[DFT-r2SCAN] La4SiO8 (Pnma): hole–LO-phonon Fröhlich coupling α_h = 6.82, average energy of the polar longitudinal-optic modes = 58 meV
[DFT-r2SCAN] HoRh (Pm-3m): plasma frequency = 4.7 eV, rms Fermi velocity = 0.61 ×10⁶ m/s, logarithmic moment ω_ln of the Eliashberg function = 9.4 meV, λ-weighted rms phonon frequency √⟨ω²⟩ = 12 meV, EPC constant λ × second moment of the phonon energy ⟨ω²⟩ = 16 meV², phonon energy ħω where cumulative λ(ω) reaches λ/2 = 10 meV
[r2SCAN + spin-orbit coupling] tungsten sulfoselenide (P-3m1, No. 164), electron transport (remark: The undoped crystal's own electrons and holes change the coefficient by 10 μV/K or more up to 10¹⁹ per cm³ at 900 K, and the second set's often at heavier doping and lower temperature too. Those values hang on the gap, and on giving electrons and holes the same relaxation time. r2SCAN usually makes a gap too narrow. HSE06 gives these bands a gap of 0.96 eV): thermopower S with 1e+18 carriers/cm³ at 300 K = -503 uV/K, thermopower S with 1e+19 carriers/cm³ at 300 K = -305 uV/K, thermopower S with 1e+20 carriers/cm³ at 300 K = -115 uV/K, thermopower S with 1e+21 carriers/cm³ at 300 K = -40 uV/K
[r2SCAN + spin-orbit coupling] AlSr2SiP (P21/m, No. 11), electron transport (remark: The undoped crystal's own electrons and holes change the coefficient by 10 μV/K or more up to 10¹⁹ per cm³ at 600 K and up to 10²⁰ at 900 K, and the second set's often at heavier doping and lower temperature too. Those values, of which some even have their sign reversed, hang on the gap, and on giving electrons and holes the same relaxation time. r2SCAN usually makes a gap too narrow. HSE06 gives these bands a gap of 0.73 eV): thermopower S with 1e+18 carriers/cm³ at 900 K = 37 uV/K, thermopower S with 1e+19 carriers/cm³ at 900 K = -135 uV/K, thermopower S with 1e+20 carriers/cm³ at 900 K = -277 uV/K, thermopower S with 1e+21 carriers/cm³ at 900 K = -107 uV/K